Simulation summary

Crystal, Space group, Functional, Remark, Room-temperature resistivity [μΩ·cm]
Ru2IrNi2Al5, "P4mm, No. 99", r²SCAN, -, 10.3
BaScPd2Ga2, P-3m1, GGA-PBEsol, -, 42.2
Ta2W3N5, P-6m2, GGA-PBEsol, -, 37.8
Rh2NiIn4, "I4/mmm, No. 139", r²SCAN, -, 17.8
RuRhGa2, "P4/mmm, No. 123", r²SCAN, -, 5.6
ZrTi2C, "Cmmm, No. 65", GGA-PBEsol, -, 28.6
TaZnGaGe, "I-4m2, No. 119", GGA-PBEsol, -, 35.3
BaSrZn4, "P6/mmm, No. 191", GGA-PBEsol, -, 45.4
Mo2CGe, R3m, GGA-PBEsol, -, 41.6
V2Al, Fmmm, GGA-PBEsol, -, 29.7
SrZn2GaGe, Imm2, r²SCAN, -, 18.3
YRuP, "P-62m, No. 189", r²SCAN, doubtful, 30.3
Ti2VC2Si, "P3m1, No. 156", GGA-PBEsol, -, 18.7
BaZnInSn, "R3m, No. 160", r²SCAN, -, 58.3
CoPdSi, "F-43m, No. 216", GGA-PBEsol, -, 5.5
Sr2RhGa, "R3m, No. 160", GGA-PBEsol, -, 25.5
BaScSe2, "R-3m, No. 166", GGA-PBEsol, -, 24.4
InSc2Hf, "P4/mmm, No. 123", r²SCAN, -, 42.7
Ta3MoN4, P-6m2, GGA-PBEsol, -, 27.4
Sr2CdIn3, Cm, GGA-PBEsol, -, 37.1
TiV2RuN4, "P-3m1, No. 164", GGA-PBEsol, -, 33.8
Ag3O, P-31m, r²SCAN, doubtful, 58.2
TiCuAl2, "R3m, No. 160", GGA-PBEsol, -, 19.8
Hf2MoVN2, "Pm, No. 6", r²SCAN, -, 45.4